{"formula": "NaCuCdTe2", "sg": "P-4m2", "xc": "PBE", "hole mass (harmonic mean over directions) [m_e]": 0.154}
{"formula": "TiSiC2", "sg": "P-4m2", "xc": "LAK", "hole mass (harmonic mean over directions) [m_e]": 1.258}
{"formula": "LaBiGa2O6", "sg": "P4/mmm", "case": "under 3 GPa pressure", "xc": "PBE", "remark": "doubtful", "hole mass (harmonic mean over directions) [m_e]": 1.294}
{"formula": "RbScO2", "sg": "P63/mmc", "case": "-3% isotropic strain within the (0001) plane", "xc": "r2SCAN", "hole mass (harmonic mean over directions) [m_e]": 1.268, "energy relative to the unstrained cell [meV/atom]": 24.74, "mean in-plane stress, positive in tension [GPa]": -9.543}
{"formula": "SnWO5", "sg": "I4mm", "xc": "PBEsol", "remark": "doubtful", "hole mass (harmonic mean over directions) [m_e]": 1.514}
{"formula": "In3GaSe2S2", "sg": "P3m1", "case": "-3.6% biaxial strain in the (0001) plane, other dimensions held", "xc": "PBE+D3(BJ)", "hole mass (harmonic mean over directions) [m_e]": 0.388, "energy relative to the unstrained cell [meV/atom]": 24.65, "mean in-plane stress, positive in tension [GPa]": -4.195}
{"formula": "BaSnO2", "sg": "P4mm", "xc": "SCAN", "remark": "doubtful", "hole mass (harmonic mean over directions) [m_e]": 0.880}
{"formula": "zinc-blende SiGe", "sg": "F-43m", "case": "+0.75% biaxial strain in the (001) plane", "xc": "PBE", "hole mass (harmonic mean over directions) [m_e]": 0.123, "energy relative to the unstrained cell [meV/atom]": 1.128, "mean in-plane stress, positive in tension [GPa]": 1.055}
{"formula": "InSc2AlS6", "sg": "R3", "xc": "LDA", "hole mass (harmonic mean over directions) [m_e]": 1.214}
{"formula": "BaSnZr2O6", "sg": "Cmcm", "xc": "r2SCAN", "hole mass (harmonic mean over directions) [m_e]": 0.694}
{"formula": "InGa3O6", "sg": "Cm", "xc": "LDA", "remark": "doubtful", "hole mass (harmonic mean over directions) [m_e]": 0.813}
{"formula": "MgSnO2", "sg": "Imma", "case": "ε_[010] = -3.6%, uniaxial", "xc": "LAK", "remark": "doubtful", "hole mass (harmonic mean over directions) [m_e]": 0.862}
{"formula": "Ge3Si2", "sg": "R3m", "case": "-2.4% isotropic strain within the (0001) plane", "xc": "PBE", "remark": "doubtful: the gap is so narrow that the bands may be inverted", "hole mass (harmonic mean over directions) [m_e]": 0.113}
{"formula": "AlB3N2P2", "sg": "Pmm2", "xc": "optB88-vdW", "hole mass (harmonic mean over directions) [m_e]": 0.396}
{"formula": "CdZnTiSe4", "sg": "I-4", "xc": "GLLB-SC", "hole mass (harmonic mean over directions) [m_e]": 0.817}
{"formula": "SiGe5N8", "sg": "Pm", "case": "+1.5% isotropic strain within the (001) plane", "xc": "r2SCAN", "remark": "doubtful", "hole mass (harmonic mean over directions) [m_e]": 1.477}